First-principles data

| Formula | Symmetry | Case | Functional | Ionization energy [eV] |
|---|---|---|---|---|
| orthorhombic BeCd$_{2}$SeTe$_{2}$(010) surface | Imm2, orthorhombic | 8.5 Å thick layer | HSE06 | 5.51 |
| monoclinic Cs$_{2}$BaCd$_{2}$O$_{4}$(010) surface | C2/m, monoclinic | 7.9 Å thick layer | LDA | 3.56 |
| cubic KBaSb(110) surface | F-43m, cubic | 17.3 Å thick layer | LAK | 3.18 |
| orthorhombic Rb$_{2}$MgClBr$_{3}$(100) surface | Immm, orthorhombic | 10.0 Å thick layer | r²SCAN | 5.85 |